Calculated properties

| compound | space group | system | theory | remark | result |
|---|---|---|---|---|---|
| adsorbate-free Rh(111) | - | band of the rock of CH3 bonded to Al (mixed with the Al-C stretch of CH3 bonded to Al; 2 modes per cell) at the reacting site before the step Cl* + AlMe2* → AlMe2Cl (earlier: AlMe2Cl monomer dissociates at its bond to Cl), supercell cross-section 1.0 nm² | r²SCAN+rVV10 | such values missed their lab check in r2SCAN+rVV10 | lower end of the band's harmonic frequency range 618 cm^-1; harmonic wave number of the uppermost mode in the band 652 cm^-1 |
| bismuth cluster of 2 atoms on Ru(0001) precovered with a complete H layer in fcc threefold hollows | - | best structure from the search, no reaction with the substrate | r²SCAN+rVV10 | this method missed its lab check | Eb/n relative to isolated gas-phase atoms (positive = bound) 2.92 eV |
| orthorhombic (Pca2_1) ZrO2(001) ferroelectric capacitor with Mo(110) electrodes at zero bias | - | 10 cation layers thick, bcc Mo electrodes strained to the film, abrupt single-domain model, P relative to cubic fluorite, layers numbered from the interface P points away from | r²SCAN+rVV10 | not checked against measurements | PDOS of cation plane 7 at the Fermi level 4.2e-05 per eV per cation; PDOS of cation plane 8 at the Fermi level 0.00063 per eV per cation; PDOS of cation plane 9 at the Fermi level 0.0077 per eV per cation; PDOS of cation plane 10 at the Fermi level 0.15 per eV per cation |
| baddeleyite-type hafnium(IV) oxide | - | Cu–Y defect pair (Cu_i–Y_Hf), charge +1, spin 1/2, about C1 symmetry, nucleus: O with 1 Cu at 1.90 Å, 2 Hf at 2.13 to 2.14 Å and 1 Y at 2.30 Å, 1.9 Å from the atom with the most spin | HSE06 | the sign means little, as η is near 1 | eQV_zz/h at the ¹⁷O nucleus -3.92 MHz; electric field gradient asymmetry parameter 0.94 |
| ruthenium monoaluminide | #221 | randomly placed Nb atoms on Al sites, 11.8 defects per 100 lattice sites, i.e. 24% of the Al sublattice | PBEsol | - | theoretical density 8.64 g/cm3; volume change relative to the perfect crystal with the same number of lattice sites (uncertainty at least 0.5 percentage points) 4.7 % |
| SiO2 on 4H-SiC(11-20) | - | Si atom (bonded to 4 O at 1.62 to 1.86 Å; 2.3 Å from the defect's centre; 1.9 Å into the amorphous SiO2 from the interface) at an O vacancy (charge +2; 2.0 Å into the amorphous SiO2 from the interface) in a stack | HSE06 | one small model of the interface; atoms move off their sites | q_Si (IAO, ground state) 1.79 e |
| gaseous Ni(dmamp)2 | - | name: bis(1-dimethylamino-2-methyl-2-propoxo)nickel | binary-encounter-Bethe (BEB) theory on G0W0 levels//ωB97X-D3(BJ) | not checked against measurements | total ionisation cross section σ_ion for 50 eV electrons 45.0 Å²; total ionisation cross section σ_ion for 70 eV electrons 48.3 Å²; total ionisation cross section σ_ion for 100 eV electrons 47.8 Å²; total ionisation cross section σ_ion for 200 eV electrons 39.2 Å²; total ionisation cross section σ_ion for 500 eV electrons 23.8 Å²; total ionisation cross section σ_ion for 1000 eV electrons 14.7 Å² |
| bare Re(0001) substrate | - | ordered monolayer of the phosphonic acid C10H6F17O3P (R-PO(OH)2 → RPO3H* + ½ H2, R = 1H,1H,2H,2H-perfluorodecyl) | optB88-vdW on rev-vdW-DF2 geometries | this kind of calculation missed its lab check | molecular areal density of lowest energy per molecule (candidates 2.54, 3.05 and 3.81) 3.81 molecules/nm² |
| magnesium monoxide | - | N–N defect pair (N_O–N_O), charge -1, spin 1/2, about D2h symmetry, nucleus: O with 6 Mg at 2.10 to 2.13 Å, 3.01 Å from the atom with the most spin, mean of 2 alike | HSE06 | - | p-projected spin magnetization within the atom's PAW sphere 0.016 electrons |
| α-Ga2O3 (R-3c) doped with Ta on 1.56% of the Ga sites (6.5×10²⁰ cm⁻³) | - | dopants neutral and periodically arranged, cell fixed at undoped r2SCAN, Wyckoff site symmetry 1, no SOC | r²SCAN | not checked against measurements; another form is close in energy, and other methods may prefer it | ΔEV on doping (host-core aligned) -0.029 eV; VBM spectral weight 97 %; Ta contribution to the valence band maximum 0.0 %; valence band edge spin splitting (minority minus majority) 0.002 eV; dopant-induced CB edge shift (host-core reference) 0.015 eV; remaining spectral weight at the bottom of the conduction band 99 % |
| adsorbed Ni monomer at a type-B step (triangular microfacet) on Pt(111) | - | - | r²SCAN+rVV10 | this method missed its lab check on metal adatoms; the slab's magnetism may be an artefact | ΔE_ads at the bottom of the step, from the free atom (negative for exothermic adsorption) -4.723 eV |
| an N dangling bond (backed by three Al) with Se in place of the N near the interface of Al2O3 on Al0.25Ga0.75N(0001) | - | 1.3 Å into the Al0.25Ga0.75N from interface 2, the N face, (000-1), of Al0.25Ga0.75N against Al2O3 | TASK | one site in one model; a metastable level in HSE06; the carrier is trapped on other atoms nearby; the same calculation in HSE06 missed its lab check | ε(+1/0) − E_VBM, Al0.25Ga0.75N 0.04 eV |
| substitutional H on an O site in amorphous indium lanthanum oxide (In/La = 5/1) | - | site-averaged, EF at the CBM, relative to ½O2 and ½H2 | HISS | a learned potential made the glass; not checked against measurements; some of its traps are shallow in r2SCAN, and may ionise in a larger cell | charged-state formation energy (q = -1) 4.62 eV |
| a-In–Ga–Zn–O with cation ratio In:Ga:Zn = 1:4:1 | - | In atom (bonded to 5 O; 3.77 Å from the defect) at interstitial H (charge -1; as H on metal; nearest metals Ga at 1.6 Å, Ga at 1.6 Å, Ga at 2.5 Å, Ga at 3.1 Å and Ga at 3.3 Å) | r²SCAN | such values missed their lab check, which had only other elements; a learned potential made the glass; usually not the lowest form at this charge; includes a lasting rearrangement of the glass | quadrupole coupling constant C_Q of ¹¹⁵In -134 MHz; quadrupolar asymmetry parameter ηQ 0.79 |
| adsorbate-free In0.5Ga0.5As(110) | - | etch step *AsH2 + *AsH → *As + AsH3(g) (AsH3 forming from AsH2 and a neighbouring AsH; once the site has reacted with 3 HBr), supercell cross-section 1.46 nm² | r²SCAN+rVV10 | its k-points omit Γ, so the gap may be too wide; the alloy is an ordered stand-in | theoretical band gap of the thin slab at the transition state, including surface states 1.50 eV |
| aqueous half-reaction [VOF5]²⁻ + H⁺ + e⁻ ⇌ [VF5(OH)]²⁻ | - | - | LC-ωPBE-D3(BJ)/SMD//B3LYP-D4 with no outer waters | the same calculation in ωB97M-V/SMD missed its lab check; the method's mean absolute error on like measurements is 0.44 V | standard half-cell reduction potential versus SHE 1.05 V |
| corundum (aluminum(III) oxide) | - | Si at an interstitial site (Si_i), charge state +2, free-carrier scattering neglected, defect concentration 1 × 10²⁰ cm⁻³, directionally averaged | r²SCAN + T-matrix and Boltzmann transport | this method missed its lab check on dopants that give free carriers; the defect's scattering is probably a little low | reduction in lattice thermal conductivity at room temperature 35 %; added lattice thermal resistivity Δ(1/κL) at room temperature 14 m K/kW |
| reaction ScCp2Cl* → ScCpCl* + (Cp)* on Al/Sc-terminated Al3Sc(111) precovered with 5.4 C2H5 per nm² | - | cell cross-section 2.03 nm^2 | RPBE//rev-vdW-DF2 | the layer rearranges into a higher form than its reference, and a lower one may exist; it binds differently on the clean surface; DFT didn't follow the whole path; the clean surface's value is doubtful | TS energy shift, covered minus clean surface, gas-referenced 3.70 eV |
| Ta diffusion along the Σ = 5 symmetrical [001] tilt boundary on the (210) plane in body-centred cubic Mo | - | - | RPBE | the same calculation in r2SCAN missed its lab check; may depend on the cell's width | ΔE(Ta_Mo–V_Mo) vs. the lowest-energy Ta configuration there 0.43 eV |
| beta-gallium sesquioxide | #12 | Fe–Be defect pair (Fe_Ga–Be_Ga), charge -1, spin 5/2, on the Ga site with 4 O at a mean 1.84 Å and the Ga site with 6 O at a mean 2.00 Å, about C1 symmetry, nucleus: O with 2 Ga at 1.84 to 1.94 Å and 1 Fe at 1.94 Å, 1.94 Å from the atom with the most spin | r²SCAN on HSE06 geometries | in a test radical the isotropic part was over 25% off the all-electron value | isotropic ¹⁷O HFCC -15.1 MHz; anisotropic part b of the ¹⁷O hyperfine interaction (A∥ = a_iso + 2b) -2.57 MHz |
| gaseous Sn(vinyl)2 | - | name: divinyltin | G0W0@ωB97X-D3(BJ)//ωB97X-D3(BJ) | - | binding energy of occupied level 1 counted down from the HOMO, degenerate levels counted once 8.3 eV |
| a Ga dangling bond (backed by three N) with added NH2 near the interface of Si3N4 on the polar faces of Al0.25Ga0.75N | - | 0.6 Å into the Al0.25Ga0.75N from interface 1, the metal face, (0001), of Al0.25Ga0.75N against Si3N4 | TASK | one site in one model; shallow levels aren't counted; a lower structure may be missing; the passivant also bonds to other atoms; the carrier is trapped on other atoms nearby; its depth differs with its charge | most stable defect charge state with the Fermi energy at the valence-band maximum of Al0.25Ga0.75N 1 e; thermodynamically stable charge state at EF = E_CBM in Al0.25Ga0.75N 0.00 e |
| Si dangling bond with one Ge and two O back-bonds close to the interface between a SiO2 overlayer and Ge(001) | - | 1.1 Å into the amorphous SiO2 from interface 2, total charge 0, reaction: Si• + HCl → Si-Cl + H | RPBE | one path at one site in one model; not checked against measurements | activation barrier in the forward direction 0.32 eV |
| rutile tin(IV) oxide | #136 | Sn-site Fe (Fe_Sn), total magnetic moment 3 μB for q = +1 and 4 μB for q = 0 | r²SCAN | a lower electronic state was found; such energies were too low in their lab check | vertical photoluminescence energy for electron capture at charge +1 0.47 eV; vertical absorption energy for exciting a valence band electron to the defect at charge +1 1.31 eV |
| organosilicate glass (SiCOH) with 25% of its bridges as Si-CH2-Si (Si32C16O48H32 model) | - | reaction Si-C + H2S → Si-SH + H-C of one molecule with one Si-C bond, scissile bond of 1.85 Å chosen to give a low-energy transition structure, attacked Si center bearing 2 O and 2 C, departing C bearing 2 H and 2 Si, angled 106°, 111° and 114° from that bond | r²SCAN+rVV10 | barely checked against measurements; the glass is a bond-switching model; probably about 0.2 eV too low, to judge by coupled cluster on molecules | saddle-point energy (isolated molecule + pristine glass taken as zero) 1.77 eV; barrier height from the molecule's lowest-energy configuration adjacent to the bond 2.36 eV |
| alpha-quartz SiO2 | P3221 | Sn on Si's site next to interstitial F, in its lowest form at each charge | DD-r²SCAN | not checked against measurements | defect relaxation volume for q = 0 33.1 Å3 |
| rhombohedral barium metatitanate | - | Ti-site Ru (Ru_Ti) | r²SCAN with HSE06 band edges | less sure for a partly filled d or f shell; the host's gap is unsure | charge-state transition level (+/0) referenced to the VBM 2.20 eV; charge-state transition level (+/0) under the CBM 1.76 eV |
| aqueous oxidation of the Si-As bond of SiH2(OH)-AsH2 (a cluster model of arsenic-doped silicon) by H2O2 with HF | - | 3 extra explicit H2O, preassociated etchant at 1 mol/L, multistep oxidation | LC-ωPBE-D3(BJ)/SMD//B3LYP-D4 | this method missed its lab check | ΔG of the reactant complex vs. separated reactants (25 °C) 16.3 kJ/mol; free energy ΔG of the reaction intermediate referenced to infinitely separated reactants (adduct, 25 °C) 87.9 kJ/mol; relative free energy of TS2 with respect to the isolated reactants (As-O formation, Si-As and O-O bond cleavage, transfer of 2 H, at 25 °C) 94.0 kJ/mol; Gibbs free energy of the product complex relative to the separated reactants at 25 °C -375.8 kJ/mol |
| H-containing S_Si complex near the SiO2/Si(001) interface (model no. 3) | - | z = 3.7 Å into Si, with z = 0 at interface 1 | HSE06 | one site in one model | total spin magnetic moment (q = -1) 0.00 μ_B |
| a-In–Ga–Zn–O with cation ratio In:Ga:Zn = 3:1:2 | - | O atom (bonded to 3 In and 1 Zn; 3.02 Å from the defect) at an O vacancy (charge 0; the missing O was bonded to 4 In; nearest metals In at 2.0 Å, In at 2.1 Å, In at 2.2 Å, In at 2.6 Å and Ga at 3.5 Å) | LAK on r²SCAN geometries | such values missed their lab check; a learned potential made the glass; includes a lasting rearrangement of the glass; the sign means little, as η is near 1 | C_Q (e²qQ/h) of ¹⁷O 2.47 MHz |
| Si vacancy decorated with 3 H atoms near the interface of Si3N4 on Si(001) | - | z = 3.8 Å into Si, with z = 0 at interface 1 | HISS | one site in one model; the same calculation in HSE06 missed its lab check | ε(+1/0) − E_VBM, Si 0.52 eV; ε(0/-1) − E_VBM, Si 1.18 eV |
| bare AlN (10-10) substrate | - | surface N atom (bonded to 3 Al, and to Hf of the adsorbate; 0.2 Å above the adsorbate-free surface's top heavy atom; one of 2 alike) beside reacted HfCp(NMe2)3 (split into C9H17HfN2 (on Al and N) and C2H6N (on Al)), at a coverage of 0.59/nm² | PBEsol ΔSCF on r²SCAN+rVV10 geometries | its lab check passed, but had no case like this; other products may be lower | N 1s binding energy (referenced to the vacuum level of the adsorbate-free surface, calibrated to one measured line) 401.34 eV; EB(N 1s) − EB(substrate N 1s) -0.01 eV |